Relaxed structures from a DFT study of Cu at the coincidence interface of W(001) with TiN(001)

They can include metastable forms and reference structures, such as a clean host or a free molecule. Learned potentials proposed many of the starting structures, and made any amorphous part.

A periodic cell (CuN36Ti36W70), relaxed in r2SCAN with the first 26 atoms held:
143
Lattice="6.3378 6.3378 0 -6.3378 6.3378 0 -0.3245 -0.1591 23.2528" pbc="T T T"
N -2.118 2.062 18.87
N -2.119 6.201 18.91
Ti 0.068 2.067 19.05
Ti -2.116 4.141 18.964
Ti 2.026 4.206 18.97
Ti -4.272 6.193 19.004
Ti 0.036 6.19 19.003
Ti 2.041 8.398 19.037
Ti 0.068 10.536 18.996
N -4.201 4.13 19.093
N -0.037 4.132 19.072
Ti 4.22 6.175 19.131
N -6.37 6.317 19.1
N 2.133 6.314 19.102
N -4.193 8.297 19.132
N -0.04 8.288 19.119
Ti -2.117 8.389 19.137
N -2.12 10.441 19.359
W -0.519 0.673 21.23
W -3.765 3.986 21.232
W -0.496 3.985 21.228
W 2.596 7.008 21.234
W -3.68 7.329 21.275
W -0.574 7.338 21.261
W 2.849 3.907 21.353
W -0.785 10.265 21.368
W -0.198 1.036 1.129
W -3.359 4.198 1.122
W -0.211 4.197 1.123
W -3.381 7.349 1.146
W -0.188 7.351 1.141
W 2.966 7.377 1.132
W 2.954 4.202 1.157
W -0.186 10.543 1.154
W -1.775 2.643 2.69
W 1.388 2.637 2.708
W -4.942 5.809 2.713
W -1.774 5.802 2.689
W 1.393 5.809 2.703
W 4.563 5.819 2.726
W -1.775 8.979 2.739
W 1.403 8.98 2.707
W -0.181 1.084 4.288
W -0.18 4.25 4.295
W -3.346 4.256 4.291
W 2.988 4.257 4.301
W -3.349 7.423 4.301
W -0.177 7.426 4.294
W 2.989 7.428 4.298
W -0.179 10.596 4.294
W -1.753 2.695 5.879
W 1.417 2.694 5.882
W -4.921 5.872 5.896
W -1.749 5.868 5.85
W 1.412 5.868 5.856
W 4.58 5.872 5.898
W -1.753 9.043 5.891
W 1.415 9.043 5.881
W -0.158 1.134 7.448
W -0.156 7.487 7.445
W -0.16 10.667 7.433
W -3.313 4.316 7.452
W -0.156 4.298 7.465
W 2.995 4.317 7.454
W -3.316 7.476 7.475
W 2.997 7.477 7.473
W -1.704 5.901 8.986
W 1.417 5.893 9.006
W 1.439 9.151 9.048
W -1.717 2.746 9.079
W 1.422 2.743 9.088
W -4.877 5.934 9.1
W 4.584 5.94 9.097
W -1.74 9.151 9.051
Cu -0.146 7.532 10.254
W -0.142 1.26 10.543
W -0.139 10.677 10.52
W -3.053 4.414 10.566
W 2.833 4.394 10.565
W -3.083 7.507 10.579
W 2.819 7.557 10.57
N -0.054 1.898 12.596
N -2.203 4.084 12.559
Ti -0.036 4.094 12.617
N 2.116 4.077 12.607
N -2.208 8.205 12.633
N 2.115 8.199 12.627
Ti -2.106 2.007 12.679
Ti -2.075 6.134 12.696
N -0.036 6.143 12.727
Ti 2.015 6.126 12.72
Ti -0.034 8.231 12.695
Ti -4.342 8.342 12.716
Ti -2.092 10.32 12.747
N -0.05 10.372 12.655
Ti -6.371 6.113 12.817
N 4.228 6.142 12.847
N -4.286 6.168 12.789
Ti 1.988 10.317 12.764
Ti -2.155 4.079 14.733
N -0.027 4.068 14.722
N -2.14 1.967 14.779
Ti -0.036 1.959 14.756
N -4.257 4.061 14.818
Ti 2.102 4.079 14.783
Ti -4.219 6.193 14.785
N -2.134 6.176 14.789
Ti -0.027 6.181 14.815
N 2.079 6.178 14.83
Ti 4.168 6.196 14.789
N -4.259 8.304 14.82
Ti -2.167 8.267 14.76
N -0.033 8.285 14.788
Ti 2.107 8.266 14.767
N -2.144 10.396 14.849
Ti -0.045 10.388 14.833
N -6.369 6.185 14.859
N -0.004 1.994 16.914
Ti -4.231 4.087 16.913
N -2.128 4.104 16.877
Ti -0.027 4.086 16.887
N 2.097 4.102 16.913
N -4.246 6.218 16.927
N -0.014 6.215 16.921
Ti -2.131 6.268 16.948
N 2.085 8.325 16.918
N -0.023 10.434 16.941
Ti -2.121 1.958 16.962
Ti -6.385 6.247 16.962
Ti 2.129 6.243 16.969
N 4.211 6.197 16.976
Ti -4.209 8.327 16.971
N -2.13 8.343 16.954
Ti -0.055 8.316 16.955
Ti -2.133 10.423 17.015
W -2.119 2.417 22.726
W -2.117 5.597 22.728
W 1.032 2.428 22.767
W -5.273 5.588 22.758
W 1.035 5.585 22.753
W 4.215 5.62 22.839
W 1.063 8.767 22.766
W -2.12 8.734 22.907

A periodic cell (CuN36Ti36W70), relaxed in r2SCAN with the first 26 atoms held:
143
Lattice="6.3378 6.3378 0 -6.3378 6.3378 0 -0.3245 -0.1591 23.2528" pbc="T T T"
N -2.118 2.062 18.87
N -2.119 6.201 18.91
Ti 0.068 2.067 19.05
Ti -2.116 4.141 18.964
Ti 2.026 4.206 18.97
Ti -4.272 6.193 19.004
Ti 0.036 6.19 19.003
Ti 2.041 8.398 19.037
Ti 0.068 10.536 18.996
N -4.201 4.13 19.093
N -0.037 4.132 19.072
Ti 4.22 6.175 19.131
N -6.37 6.317 19.1
N 2.133 6.314 19.102
N -4.193 8.297 19.132
N -0.04 8.288 19.119
Ti -2.117 8.389 19.137
N -2.12 10.441 19.359
W -0.519 0.673 21.23
W -3.765 3.986 21.232
W -0.496 3.985 21.228
W 2.596 7.008 21.234
W -3.68 7.329 21.275
W -0.574 7.338 21.261
W 2.849 3.907 21.353
W -0.785 10.265 21.368
W -0.216 0.976 1.13
W -3.378 4.136 1.122
W -0.229 4.135 1.121
W -3.396 7.287 1.141
W -0.207 7.29 1.139
W 2.945 7.316 1.133
W 2.936 4.14 1.155
W -0.206 10.478 1.157
W -1.803 2.555 2.683
W 1.36 2.55 2.713
W -4.969 5.72 2.707
W -1.802 5.714 2.687
W 1.365 5.722 2.701
W 4.535 5.728 2.725
W -1.803 8.886 2.738
W 1.373 8.89 2.707
W -0.218 0.968 4.286
W -3.385 4.138 4.287
W -0.213 4.136 4.287
W 2.953 4.138 4.295
W -3.388 7.305 4.293
W -0.216 7.306 4.293
W 2.951 7.309 4.301
W -0.216 10.475 4.3
W 1.384 2.542 5.895
W -1.791 2.552 5.855
W -4.973 5.718 5.881
W -1.795 5.721 5.853
W 1.374 5.719 5.868
W 4.536 5.723 5.895
W -1.798 8.894 5.901
W 1.367 8.891 5.886
W -0.221 0.969 7.436
W -3.386 4.127 7.442
W -0.2 4.145 7.434
W -3.372 7.285 7.442
W -0.199 7.314 7.448
W -0.229 10.48 7.449
W 2.954 4.146 7.45
W 2.95 7.312 7.477
Cu 1.384 2.544 8.938
W -1.756 2.571 9
W -1.762 5.697 8.973
W -4.976 5.748 9.056
W 1.368 5.696 9.054
W 4.525 5.74 9.121
W -1.849 8.872 9.08
W 1.343 8.93 9.081
W -0.214 1.164 10.533
W 2.852 4.095 10.532
W -3.053 4.169 10.549
W -3.401 7.164 10.549
W -0.245 10.516 10.541
W -0.27 7.084 10.556
W 2.895 7.462 10.561
N -0.025 1.98 12.542
N -2.185 4.129 12.526
Ti -0.033 4.132 12.618
N 2.127 4.113 12.585
N -0.042 6.287 12.556
Ti -2.087 2.043 12.659
Ti -2.099 6.206 12.694
Ti 2.045 6.171 12.678
N -4.195 6.312 12.675
N 2.15 8.283 12.669
Ti -4.298 8.408 12.71
N -0.025 10.468 12.689
Ti -4.317 4.116 12.78
Ti -6.344 6.18 12.773
N -2.108 8.38 12.829
Ti 0.019 8.419 12.782
Ti -2.081 10.473 12.79
N 4.236 6.197 12.865
Ti -0.016 2.012 14.737
Ti -2.137 4.128 14.721
N -0.014 4.128 14.697
Ti -0.016 6.245 14.742
N -2.117 2.029 14.778
N -4.234 4.129 14.812
Ti 2.11 4.131 14.802
N -2.119 6.231 14.792
N 2.091 6.235 14.817
N -6.346 6.251 14.848
Ti -4.196 6.272 14.788
Ti 4.184 6.276 14.801
Ti -2.151 8.321 14.798
N -0.008 8.349 14.844
Ti 2.143 8.317 14.773
N -4.245 8.362 14.827
N -2.128 10.465 14.882
Ti -0.023 10.471 14.853
N 0.004 2.025 16.908
Ti -4.219 4.118 16.902
N -2.118 4.13 16.874
Ti -0.024 4.119 16.863
N 2.102 4.131 16.916
N -4.234 6.248 16.915
N -0.005 6.242 16.896
Ti -2.115 6.291 16.948
N 2.096 8.355 16.921
N -0.011 10.468 16.947
Ti -2.112 1.985 16.965
N 4.219 6.225 16.976
Ti -6.373 6.279 16.966
Ti 2.128 6.269 16.97
Ti -0.043 8.344 16.974
Ti -4.205 8.356 16.98
N -2.119 8.374 16.983
Ti -2.125 10.457 17.023
W -2.129 2.385 22.72
W -2.127 5.565 22.727
W 1.027 5.552 22.748
W 1.022 2.394 22.765
W -5.287 5.551 22.753
W 4.204 5.59 22.842
W 1.057 8.734 22.765
W -2.13 8.704 22.903

A slab (CuN36Ti36W71), relaxed in r2SCAN with the first 26 atoms held:
144
Lattice="6.3378 6.3378 0 -6.3378 6.3378 0 0 0 34.14" pbc="T T F"
N 4.22 8.4 12.74
Ti -2.116 4.141 12.835
Ti 2.026 4.206 12.84
N -2.119 6.201 12.781
Ti 0.068 2.067 12.921
N -0.037 4.132 12.942
Ti -4.272 6.193 12.874
Ti 0.036 6.19 12.873
Ti 2.041 8.398 12.907
Ti 0.068 10.536 12.866
Ti 4.22 6.175 13.001
N 2.133 6.314 12.973
N 6.306 6.317 12.971
N -4.193 8.297 13.003
N -0.04 8.288 12.989
Ti -2.117 8.389 13.007
N 2.137 10.468 12.963
N -2.12 10.441 13.229
W -0.519 0.673 15.1
W -3.765 3.986 15.102
W -0.496 3.985 15.098
W 2.596 7.008 15.104
W -3.68 7.329 15.145
W -0.574 7.338 15.132
W 2.849 3.907 15.223
W -0.785 10.265 15.238
N -0.006 2.019 6.5
N -2.118 4.13 6.495
N 2.115 4.129 6.529
N -4.228 6.247 6.506
N -0.008 6.248 6.504
N 4.22 6.244 6.501
N -2.118 8.357 6.508
N 2.109 8.357 6.503
N -0.013 10.467 6.53
Ti 4.22 8.357 6.645
Ti -0.005 4.13 6.668
Ti -2.118 6.245 6.653
Ti 2.112 6.244 6.678
Ti -4.227 8.355 6.68
Ti -0.008 8.356 6.681
Ti -2.118 10.469 6.691
Ti 2.108 10.469 6.669
Ti -0.009 12.582 6.68
N -2.118 6.246 8.645
N 4.22 8.356 8.639
Ti 0.002 2.018 8.666
Ti -2.118 4.134 8.657
N -0.006 4.129 8.655
Ti 2.105 4.136 8.713
Ti -4.238 6.241 8.677
Ti 0.003 6.241 8.675
N 2.113 6.247 8.68
Ti 4.221 6.242 8.66
N -4.227 8.359 8.685
Ti -2.118 8.358 8.668
N -0.009 8.359 8.685
Ti 2.101 8.357 8.669
N -2.117 10.47 8.7
Ti -0.002 10.473 8.714
N 2.108 10.468 8.659
N -0.01 12.584 8.684
Ti -0.018 4.121 10.746
N 0.006 2.024 10.804
N -2.119 4.133 10.768
N 2.114 4.132 10.808
N -4.233 6.245 10.794
N -0.003 6.246 10.791
N 4.22 6.23 10.835
Ti -2.118 6.288 10.802
Ti 2.136 6.277 10.796
Ti -4.198 8.348 10.82
Ti -0.041 8.347 10.817
Ti 4.224 8.325 10.817
N -2.118 8.373 10.848
N 2.097 8.361 10.803
Ti -2.116 10.46 10.844
N -0.012 10.47 10.82
Ti 2.116 10.46 10.755
Ti -0.033 12.614 10.801
W -2.131 2.385 16.593
W 1.019 2.395 16.637
W -5.287 5.553 16.623
W -2.129 5.565 16.599
W 1.024 5.552 16.619
W 1.055 8.735 16.637
W 4.202 5.591 16.712
W -2.131 8.705 16.778
W -3.707 3.976 18.247
W -0.559 3.975 18.247
W -0.544 0.816 18.257
W 2.606 3.98 18.278
W -3.725 7.128 18.265
W -0.538 7.129 18.262
W 2.616 7.154 18.259
W -0.534 10.318 18.283
W -2.133 2.394 19.811
W 1.029 2.389 19.831
W -5.299 5.559 19.831
W -2.133 5.553 19.819
W 1.034 5.56 19.832
W 4.206 5.567 19.847
W 1.042 8.728 19.831
W -2.131 8.727 19.864
W -0.55 0.806 21.416
W -3.718 3.973 21.414
W -0.549 3.975 21.422
W 2.621 3.974 21.419
W -3.716 7.144 21.418
W -0.548 7.143 21.414
W 2.621 7.146 21.423
W -0.547 10.314 21.424
W -2.132 2.391 22.992
W 1.032 2.392 23.004
W -5.301 5.56 23.005
W -2.13 5.555 23.001
W 1.031 5.555 23.009
W 4.202 5.558 23.01
W -2.134 8.727 23.016
W 1.035 8.725 23.004
W -0.554 0.808 24.577
W -3.715 3.969 24.577
W -0.545 3.978 24.598
W 2.606 3.961 24.562
W -0.561 7.128 24.561
W 2.622 7.144 24.583
W -3.7 7.159 24.563
W -0.546 10.314 24.58
W -2.121 2.402 26.145
W 1.06 2.375 26.197
W 4.176 5.519 26.184
W -5.271 5.591 26.172
W -2.146 5.584 26.195
W 1.046 5.569 26.209
W -2.124 8.739 26.223
W 0.997 8.699 26.181
Cu -0.537 3.985 27.529
W 2.526 3.942 27.589
W 5.612 6.984 27.635
W -0.579 7.055 27.587
W -3.642 7.21 27.593
W 2.815 7.339 27.649
W 2.456 10.14 27.635
W -0.346 10.507 27.652

A slab (CuN36Ti36W70), relaxed in r2SCAN with the first 26 atoms held:
143
Lattice="6.3378 6.3378 0 -6.3378 6.3378 0 0 0 34.14" pbc="T T F"
N 4.22 8.4 12.74
Ti -2.116 4.141 12.835
Ti 2.026 4.206 12.84
N -2.119 6.201 12.781
Ti 0.068 2.067 12.921
N -0.037 4.132 12.942
Ti -4.272 6.193 12.874
Ti 0.036 6.19 12.873
Ti 2.041 8.398 12.907
Ti 0.068 10.536 12.866
Ti 4.22 6.175 13.001
N 2.133 6.314 12.973
N 6.306 6.317 12.971
N -4.193 8.297 13.003
N -0.04 8.288 12.989
Ti -2.117 8.389 13.007
N 2.137 10.468 12.963
N -2.12 10.441 13.229
W -0.519 0.673 15.1
W -3.765 3.986 15.102
W -0.496 3.985 15.098
W 2.596 7.008 15.104
W -3.68 7.329 15.145
W -0.574 7.338 15.132
W 2.849 3.907 15.223
W -0.785 10.265 15.238
N -0.006 2.019 6.5
N -2.118 4.13 6.495
N 2.115 4.128 6.529
N -4.228 6.247 6.506
N -0.008 6.248 6.504
N 4.22 6.243 6.501
N -2.118 8.356 6.508
N 2.109 8.356 6.502
N -0.012 10.466 6.53
Ti 4.22 8.356 6.645
Ti -0.005 4.129 6.667
Ti -2.119 6.244 6.653
Ti 2.112 6.244 6.678
Ti -4.227 8.355 6.68
Ti -0.009 8.356 6.681
Ti -2.117 10.469 6.691
Ti 2.108 10.468 6.669
Ti -0.009 12.582 6.679
N -2.118 6.246 8.645
N 4.22 8.355 8.639
Ti 0.002 2.017 8.665
Ti -2.118 4.133 8.656
N -0.006 4.129 8.655
Ti 2.105 4.136 8.713
Ti -4.238 6.241 8.677
Ti 0.003 6.241 8.674
N 2.113 6.247 8.68
Ti 4.221 6.242 8.66
N -4.227 8.359 8.685
Ti -2.118 8.358 8.667
N -0.009 8.359 8.685
Ti 2.1 8.356 8.668
N -2.117 10.469 8.699
Ti -0.002 10.473 8.714
N 2.108 10.468 8.659
N -0.01 12.584 8.683
Ti -0.018 4.121 10.747
N 0.007 2.023 10.804
N -2.119 4.132 10.767
N 2.114 4.132 10.808
N -4.233 6.245 10.794
N -0.003 6.245 10.791
N 4.22 6.23 10.835
Ti -2.118 6.288 10.802
Ti 2.136 6.276 10.796
Ti -4.197 8.347 10.819
Ti -0.041 8.346 10.816
Ti 4.224 8.324 10.817
N -2.118 8.373 10.847
N 2.097 8.361 10.803
Ti -2.116 10.46 10.845
N -0.012 10.47 10.82
Ti 2.116 10.46 10.755
Ti -0.033 12.614 10.8
W -2.131 2.384 16.596
W 1.019 2.394 16.637
W -5.288 5.552 16.624
W -2.13 5.564 16.601
W 1.024 5.552 16.62
W 1.055 8.734 16.638
W 4.203 5.59 16.712
W -2.131 8.705 16.778
W -3.706 3.975 18.246
W -0.558 3.974 18.246
W -0.543 0.815 18.256
W 2.606 3.979 18.279
W -3.725 7.127 18.269
W -0.537 7.127 18.263
W 2.617 7.153 18.261
W -0.534 10.317 18.284
W -2.132 2.393 19.815
W 1.031 2.388 19.832
W -5.297 5.558 19.833
W -2.131 5.552 19.82
W 1.035 5.558 19.832
W 4.206 5.566 19.849
W 1.044 8.726 19.833
W -2.131 8.724 19.864
W -0.546 0.806 21.412
W -3.715 3.973 21.41
W -0.548 3.973 21.417
W 2.62 3.973 21.42
W -3.717 7.14 21.424
W -0.546 7.139 21.415
W 2.622 7.144 21.421
W -0.547 10.311 21.428
W -2.128 2.39 22.998
W 1.036 2.39 23.002
W -5.302 5.554 23.004
W -2.129 5.554 22.999
W 1.035 5.554 23.002
W 4.207 5.555 23.009
W -2.13 8.727 23.015
W 1.036 8.727 23.003
W -0.547 0.808 24.558
W -3.709 3.972 24.558
W -0.545 3.973 24.597
W 2.617 3.971 24.559
W -3.716 7.14 24.578
W -0.546 7.134 24.558
W 2.622 7.142 24.578
W -0.548 10.308 24.582
W -2.119 2.399 26.197
W 1.03 2.396 26.2
W -2.123 5.548 26.202
W 1.03 5.546 26.201
W -5.292 5.561 26.184
W 4.195 5.564 26.186
W -2.139 8.716 26.19
W 1.045 8.718 26.183
W -0.545 0.764 27.541
W -3.742 3.965 27.545
W 2.659 3.968 27.547
W -0.539 7.165 27.542
Cu -0.547 10.313 27.539
W -3.733 7.139 27.559
W 2.625 7.164 27.561

A slab (CuN36Ti36W70), relaxed in r2SCAN with the first 26 atoms held:
143
Lattice="6.3378 6.3378 0 -6.3378 6.3378 0 0 0 34.14" pbc="T T F"
N 4.22 8.4 12.74
Ti -2.116 4.141 12.835
Ti 2.026 4.206 12.84
N -2.119 6.201 12.781
Ti 0.068 2.067 12.921
N -0.037 4.132 12.942
Ti -4.272 6.193 12.874
Ti 0.036 6.19 12.873
Ti 2.041 8.398 12.907
Ti 0.068 10.536 12.866
Ti 4.22 6.175 13.001
N 2.133 6.314 12.973
N 6.306 6.317 12.971
N -4.193 8.297 13.003
N -0.04 8.288 12.989
Ti -2.117 8.389 13.007
N 2.137 10.468 12.963
N -2.12 10.441 13.229
W -0.519 0.673 15.1
W -3.765 3.986 15.102
W -0.496 3.985 15.098
W 2.596 7.008 15.104
W -3.68 7.329 15.145
W -0.574 7.338 15.132
W 2.849 3.907 15.223
W -0.785 10.265 15.238
N -0.006 2.02 6.5
N -2.118 4.13 6.495
N 2.115 4.129 6.529
N -4.228 6.248 6.506
N -0.008 6.249 6.504
N 4.22 6.244 6.501
N -2.117 8.357 6.508
N 2.109 8.357 6.502
N -0.012 10.467 6.53
Ti 4.22 8.357 6.645
Ti -0.005 4.13 6.668
Ti -2.118 6.245 6.653
Ti 2.112 6.245 6.678
Ti -4.227 8.355 6.68
Ti -0.008 8.356 6.681
Ti -2.117 10.469 6.691
Ti 2.109 10.469 6.669
Ti -0.009 12.582 6.68
N -2.118 6.246 8.645
N 4.221 8.356 8.639
Ti 0.002 2.018 8.666
Ti -2.118 4.134 8.657
N -0.006 4.13 8.655
Ti 2.105 4.136 8.713
Ti -4.238 6.241 8.677
Ti 0.003 6.241 8.675
N 2.113 6.247 8.68
Ti 4.22 6.242 8.66
N -4.227 8.359 8.685
Ti -2.118 8.358 8.668
N -0.009 8.359 8.685
Ti 2.101 8.357 8.669
N -2.117 10.47 8.699
Ti -0.002 10.474 8.714
N 2.108 10.468 8.659
N -0.01 12.584 8.683
Ti -0.018 4.121 10.746
N 0.007 2.024 10.804
N -2.119 4.133 10.767
N 2.114 4.133 10.808
N -4.233 6.245 10.794
N -0.003 6.246 10.791
N 4.22 6.23 10.835
Ti -2.117 6.289 10.802
Ti 2.136 6.277 10.796
Ti -4.198 8.348 10.82
Ti -0.041 8.347 10.816
Ti 4.224 8.325 10.817
N -2.118 8.374 10.848
N 2.097 8.361 10.803
Ti -2.116 10.46 10.843
N -0.012 10.47 10.82
Ti 2.116 10.46 10.755
Ti -0.033 12.614 10.8
W -2.129 2.386 16.594
W 1.02 2.395 16.637
W -5.285 5.554 16.622
W -2.127 5.565 16.6
W 1.026 5.552 16.621
W 1.056 8.735 16.64
W 4.204 5.591 16.714
W -2.13 8.705 16.779
W -3.704 3.975 18.245
W -0.555 3.975 18.249
W -0.541 0.815 18.256
W 2.609 3.98 18.277
W -3.722 7.127 18.269
W -0.534 7.129 18.26
W 2.618 7.154 18.259
W -0.531 10.318 18.286
W -2.13 2.393 19.812
W 1.033 2.388 19.833
W -5.295 5.558 19.829
W -2.129 5.552 19.821
W 1.04 5.561 19.833
W 4.21 5.567 19.849
W 1.048 8.727 19.834
W -2.127 8.727 19.866
W -0.545 0.805 21.41
W -3.712 3.972 21.409
W -0.543 3.974 21.425
W 2.626 3.974 21.417
W -3.712 7.142 21.433
W -0.541 7.141 21.412
W 2.626 7.144 21.421
W -0.542 10.312 21.427
W -2.125 2.39 22.986
W 1.041 2.389 22.999
W -5.292 5.562 22.992
W -2.126 5.557 22.997
W 1.036 5.552 23.006
W 4.207 5.556 23.01
W -2.133 8.72 23.019
W 1.041 8.722 23.006
W -0.539 0.815 24.561
W -3.7 3.977 24.56
W -0.533 3.982 24.609
W 2.604 3.959 24.555
W -0.554 7.117 24.554
W 2.621 7.137 24.594
W -3.697 7.156 24.615
W -0.541 10.311 24.573
W -2.11 2.405 26.14
W -5.278 5.575 26.125
W 1.038 2.414 26.176
W 4.174 5.522 26.184
W -2.1 5.553 26.175
W 1.037 5.551 26.219
W -2.112 8.739 26.211
W 1.008 8.688 26.183
Cu -3.701 7.151 27.54
W -0.656 0.664 27.589
W -3.847 3.858 27.588
W 2.623 3.923 27.569
W -0.589 7.137 27.57
W 2.816 7.332 27.63
W -0.325 10.526 27.622

A slab (N36Ti36W70), relaxed in r2SCAN with the first 26 atoms held:
142
Lattice="6.3378 6.3378 0 -6.3378 6.3378 0 0 0 34.14" pbc="T T F"
N 4.22 8.399 12.741
Ti -2.116 4.141 12.835
Ti 2.026 4.206 12.84
N -2.118 6.2 12.781
Ti 0.069 2.067 12.921
N -0.036 4.132 12.942
Ti -4.272 6.193 12.874
Ti 0.036 6.19 12.873
Ti 2.041 8.398 12.907
Ti 0.068 10.536 12.866
Ti 4.22 6.175 13.001
N 2.133 6.314 12.973
N 6.305 6.316 12.971
N -4.193 8.297 13.003
N -0.039 8.288 12.989
Ti -2.116 8.388 13.007
N 2.137 10.467 12.963
N -2.119 10.441 13.229
W -0.519 0.673 15.1
W -3.765 3.986 15.102
W -0.496 3.985 15.098
W 2.596 7.008 15.104
W -3.679 7.329 15.145
W -0.574 7.338 15.132
W 2.849 3.907 15.223
W -0.784 10.265 15.238
N -0.006 2.021 6.501
N -2.118 4.132 6.496
N 2.116 4.131 6.529
N -4.227 6.25 6.507
N 4.22 6.246 6.502
N -0.008 6.251 6.505
N -2.117 8.359 6.509
N 2.109 8.359 6.503
N -0.012 10.469 6.53
Ti 4.22 8.358 6.645
Ti -0.005 4.132 6.668
Ti -2.118 6.247 6.653
Ti 2.111 6.247 6.679
Ti -4.226 8.357 6.681
Ti -0.009 8.358 6.681
Ti -2.117 10.472 6.692
Ti 2.108 10.47 6.67
Ti -0.008 12.585 6.68
N -2.118 6.248 8.645
N 4.22 8.357 8.639
Ti 0.002 2.02 8.666
Ti -2.118 4.135 8.657
N -0.006 4.131 8.656
Ti 2.105 4.138 8.713
Ti -4.238 6.243 8.677
Ti 0.003 6.243 8.675
N 2.113 6.249 8.68
Ti 4.221 6.244 8.66
N -4.227 8.361 8.685
Ti -2.117 8.36 8.668
N -0.009 8.361 8.685
Ti 2.101 8.358 8.669
N -2.117 10.472 8.699
Ti -0.002 10.475 8.714
N 2.108 10.47 8.659
N -0.009 12.586 8.683
Ti -0.018 4.122 10.747
N 0.006 2.024 10.805
N -2.119 4.133 10.767
N 2.114 4.133 10.808
N -4.233 6.246 10.794
N -0.003 6.246 10.791
N 4.22 6.231 10.836
Ti -2.118 6.289 10.802
Ti 2.136 6.277 10.796
Ti -4.197 8.349 10.82
Ti -0.041 8.347 10.817
Ti 4.224 8.326 10.817
N -2.118 8.374 10.848
N 2.097 8.362 10.804
Ti -2.115 10.461 10.842
N -0.012 10.471 10.82
Ti 2.116 10.461 10.755
Ti -0.034 12.615 10.8
W -2.13 2.387 16.595
W 1.019 2.396 16.638
W -5.286 5.555 16.623
W -2.128 5.566 16.601
W 1.024 5.552 16.622
W 1.054 8.735 16.64
W 4.203 5.591 16.714
W -2.131 8.705 16.78
W -3.706 3.975 18.246
W -0.544 0.816 18.256
W -0.558 3.976 18.25
W 2.606 3.981 18.277
W -3.725 7.128 18.27
W -0.537 7.129 18.26
W 2.616 7.155 18.261
W -0.534 10.318 18.288
W -2.134 2.395 19.813
W 1.029 2.39 19.835
W -5.299 5.559 19.83
W -2.133 5.553 19.822
W 1.036 5.562 19.834
W 4.206 5.568 19.849
W 1.044 8.729 19.834
W -2.13 8.728 19.867
W -0.55 0.806 21.411
W -3.718 3.974 21.408
W -0.549 3.976 21.429
W 2.621 3.976 21.416
W -3.718 7.143 21.434
W -0.546 7.143 21.411
W 2.621 7.146 21.422
W -0.547 10.313 21.43
W -2.128 2.394 22.986
W 1.036 2.39 22.999
W -5.298 5.563 22.99
W -2.133 5.559 22.997
W 1.029 5.553 23.005
W 4.203 5.557 23.008
W -2.14 8.721 23.016
W 1.035 8.725 23.003
W -0.537 0.819 24.56
W -3.705 3.987 24.56
W -0.536 3.988 24.626
W 2.598 3.952 24.551
W -0.57 7.12 24.55
W 2.617 7.141 24.585
W -3.705 7.156 24.628
W -0.552 10.309 24.585
W -2.112 2.411 26.127
W -5.281 5.58 26.129
W 1.05 2.405 26.182
W 4.166 5.52 26.172
W -2.117 5.574 26.181
W 1.036 5.557 26.204
W -2.134 8.726 26.208
W 0.997 8.689 26.17
W 2.62 3.975 27.558
W 5.644 6.999 27.583
W -0.545 7.144 27.557
W 2.825 7.354 27.623
W 2.478 10.166 27.582
W -0.341 10.518 27.621
